Calculated properties

When Cr₂SeSBr₂ (space group Pmm2, No. 25) is calculated with HSE06, the computed smallest direct gap is 1.36 eV.

We ran r2SCAN on the Hf-Nb-Mn compound HfNb₂Mn (space group Immm, No. 71) and found that its shear modulus G is 63.2 GPa, its Young's modulus is 169 GPa, its ν is 0.34, its volumetric mass density is 10.3 g/cm^3, its incompressibility K is 171 GPa and its universal anisotropy index A^U is 0.64.

We ran HSE06 on Rb2CeCu2Se4 (space group C2/m) and found that its computed smallest direct gap is 1.33 eV, its computed energy gap including spin-orbit interaction is 0.98 eV and its computed min. direct gap (incl. SOC) is 1.21 eV.

When YCrIrO6 (space group P-31c) is calculated with r²SCAN+U, the dE_g/dP is -5.6 meV/GPa, the computed V(dE_g/dV) is 0.89 eV, the computed volume deformation potential of the minimum direct band gap is 0.04 eV, the volume scaling exponent of the magnetic moment is 0.53 and the incompressibility K is 157 GPa.

When the cesium calcium promethium chloride CsCaPmCl₆ (space group P3̄1c, No. 163) is calculated with r²SCAN+rVV10, the electron mass m* in the basal (ab) plane is 7.8 m₀ and the effective mass of electrons along the crystallographic c axis is 28 m₀.

We ran r²SCAN+rVV10 on the rubidium copper chromium sulfide Rb₂CuCrS₄ (space group Fddd, No. 70) and found that its electronic density of states at the Fermi level N(E_F) is 0.49 per eV per atom.

We ran r²SCAN+rVV10 on the magnesium manganese gallium selenide MgMnGa₄Se₈ (space group P4̄, No. 81) and found that its ⟨V_Bader⟩(Mg) is 6.8 Å^3, its ⟨V_Bader⟩(Mn) is 15.3 Å^3, its ⟨V_Bader⟩(Ga) is 14.5 Å^3 and its ⟨V_Bader⟩(Se) is 33.5 Å^3.

When SrAu3Al3 (space group P21/m) is calculated with r2SCAN, the imaginary part of the interband dielectric function at 3 eV is 11 and the imaginary part of the interband dielectric function at 5 eV is 4.6.

We ran r²SCAN shifted to the HSE06 gap on CuSn(SO4)2 (space group P-1) and found that its long-wavelength refractive index is 1.82, its high-frequency dielectric constant ε_∞ is 3.32, its index of refraction n for 589 nm light is 1.85, its optical anisotropy Δn in the long-wavelength limit is 0.093, its 589 nm birefringence is 0.106 and its V-number is 40.

We ran r2SCAN on MoNiRh (space group Imm2) and found that its abs. cross section per particle volume (small sphere in water, 400–700 nm) is 7.2 μm²/μm³ and its abs. cross section per particle volume (small sphere in water, 700–1350 nm) is 2.8 μm²/μm³.

We ran r²SCAN+rVV10 on Ba5Sb2O2 (space group P4/mmm) and found that its mean atomic volume is 33 Å3/atom.

We ran r²SCAN+U on Sr3Co2TaO9 (space group C2) and found that its Co-site μ_spin magnitude (incl. SOC) is 2.63 μB.